DFT results

With harmonic transition-state theory on RPBE//rev-vdW-DF2, we obtain for the bimolecular step Ti(CH3CH(CH2)CH3)F3_ads + H_ads → TiF3_ads + CH3CH(CH3)CH3_ads on the Al-terminated Al3Ti(110) slab a log10 of the forward rate constant in s⁻¹ at 200 °C, per site at unit coverages of 8.8, a log10 of the forward rate constant in s⁻¹ at 300 °C, per site at unit coverages of 9.6, a log10 of the forward rate constant in s⁻¹ at 400 °C, per site at unit coverages of 10.2 and a log10 of the reverse rate coefficient in s⁻¹ per surface site at 300 °C, for unit coverages of the reacting species of 4.6.
With transition-state theory on r²SCAN+rVV10, we obtain for tricarbonyl(trimethylenemethane)ruthenium adsorbed on a full inhibitor layer of aniline (bound by aniline + OH* → C6H6N* + H2O; 2.3 per nm²) on hydroxylated (-111) surface of monoclinic ZrO2, with 4.5 bridging OH groups per nm² (1.33 nm² cell) (remark: not checked against measurements; with estimated vibrations) a kB T² d ln k_des/dT for molecular desorption at 250 °C of 0.85 eV, a log10(ν_des / s⁻¹) for desorption of the intact molecule at 250 °C of 17.4, a log10 k_des (k_des in s⁻¹) for desorption of the intact molecule at 150 °C of 7.3, a log10 k_des (k_des in s⁻¹) for desorption of the intact molecule at 250 °C of 9.2 and a log10 k_des (k_des in s⁻¹) for desorption of the intact molecule at 350 °C of 10.5.
With transition-state theory on rev-vdW-DF2//r²SCAN+rVV10, we obtain for the reaction HfCp2Cl2 → C10H9Cl2Hf* + H* (by C-H scission; HfCp2Cl2 = dichlorobis(cyclopentadienyl)hafnium) at a full inhibitor layer of acetic acid (bound by AcOH → C2H3O2* + ½ H2; 7.4 per nm²), less one molecule per cell, on bare W(110) (1.48 nm² cell, gas at 10 Pa) (remark: not checked against measurements; from a constrained structure, not a true saddle; its electronic state is in doubt; with estimated vibrations) a log10(k/s⁻¹) from the adsorbed state at 250 °C of -29.8.
Calculations on the O_Ti defect 0.2 Å beneath the Si/Ti-terminated (0001) surface of Ti5Si3 (O relaxes off the site) with BEEF-vdW on rescaled rev-vdW-DF2 geometries (remark: the same calculation in rev-vdW-DF2 missed its lab check on pure metals) yield an E_sub (O from H2O(g) − H2(g), Ti to Ti(s)) of -1.29 eV.
Calculations on a 5-layer stack of GaS in AbbA BccB AbbA BccB AbbA stacking (sites lettered from the bottom, anions in capitals) with LDA (remark: not checked against measurements; the LDA lacks long-range dispersion) yield a binding energy per pair of adjacent layers of 8.46 meV/Å^2.
With r2SCAN, we obtain for wurtzite AlN with Zn on 4.17% of the cation sites and O on 4.17% of the anion sites (stress-free, one quasi-random Al46Zn2N46O2 cell) (remark: not checked against measurements) an a-axis lattice parameter of 3.112 Å and a lattice parameter c of 4.989 Å.
Calculations on inward diffusion of N at the Si-terminated MnP-type RhSi(011) surface (axes b < a < c, 1.3 N atoms/nm², from its most stable site on the surface to that up to 2.15 Å deep) with rev-vdW-DF2 + harmonic transition-state theory (remark: not checked against measurements) yield a log₁₀(k/s⁻¹) at 200 °C of -4.0, a log₁₀(k/s⁻¹) at 300 °C of -1.1 and a log₁₀(k/s⁻¹) at 400 °C of 1.0.
With r2SCAN, we obtain for an interstitial N2 molecule in amorphous In-Ga-Zn oxide (In:Ga:Zn = 1:3:2) (Fermi level at the conduction band minimum, against N2 gas) (remark: a learned potential made the glass; not checked against measurements; without dispersion) a s.d. of the q = 0 defect formation energy (DFE) among sites next to voids of 0.30 eV.
With HSE06, we obtain for nickel in an interstitial position (Ni_i) in hexagonal gallium(III) nitride (charge +2, spin 1, about C3v symmetry, nucleus: Ga with 4 N at 1.91 to 2.01 Å and 1 Ni at 2.63 Å, 2.63 Å from the atom with the most spin, mean of 3 alike) (remark: the isotropic part lacks core polarization) a gallium-69 hyperfine parameter along the principal axis of weakest coupling of -3.34 MHz, an intermediate-magnitude principal value of the ⁶⁹Ga hyperfine tensor of -5.67 MHz and a gallium-69 hyperfine parameter along the principal axis of strongest coupling of -5.93 MHz.
Calculations on gaseous ZnMe(iPr) (name: isopropyl(methyl)zinc) with ωB97M-V//ωB97X-D3(BJ) yield a weight of C-centered 2p orbitals in the vertical-ionization hole orbital of 75 %, a weight of H-centered 1s orbitals in the vertical-ionization hole orbital of 13 %, a weight of C-centered 2s orbitals in the vertical-ionization hole orbital of 5 %, a weight of the vertical-ionisation hole orbital outside the span of the occupied free-atom shells of 4 % and an rms radius of the hole orbital for vertical ionization of 2.1 Å.
Calculations on the reaction CHF2CH2(g) + e⁻ → CHF2CH(g) + H⁻(g) (parent molecule: 2,2-difluoroethyl radical) with PBE0-D3(BJ)//ωB97X-D3(BJ) (remark: not checked against measurements) yield a thermodynamic threshold (T = 0 K) of 4.04 eV.
Calculations on the gas-phase reaction BiMe2 → BiMe + Me with a collision-limit estimate on ωB97M(2)//PBE0-D3(BJ) (remark: not checked against measurements) yield an upper-limit estimate of log10(k∞ / s⁻¹) at T = 200 °C of -1.7, an upper-limit estimate of log10(k∞ / s⁻¹) at T = 300 °C of 1.6 and an upper-limit estimate of log10(k∞ / s⁻¹) at T = 400 °C of 3.9.